- oxygen vacancy after N addition in the near-interface region of Al2O3 (amorphous) on In2O3(001) (bixbyite), 5.2 Å from interface 1 on the amorphous Al2O3 side: HISS (remark: one site in one model; includes a wider rearrangement of the stack; the same calculation in HSE06 missed its lab check) ε(+3/+2) − E_VBM of bixbyite In2O3 2.89 eV, ε(+2/0) − E_VBM of bixbyite In2O3 3.05 eV, ε(+2/-1) − E_VBM of bixbyite In2O3 3.06 eV